HfSiO₄ (space group I4₁/amd), Mn_Hf, charge -2, spin 5/2, about D2d symmetry, nucleus: Si with 4 O at 1.60 to 1.64 Å, 3.0 Å from the atom with the most spin, mean of 2 alike
functional: DD-PBE0 on HSE06 geometries
remark: the isotropic part lacks core polarization
A_iso(²⁹Si): 0.15 MHz
anisotropic ²⁹Si hyperfine constant b (A∥ = a + 2b): -0.55 MHz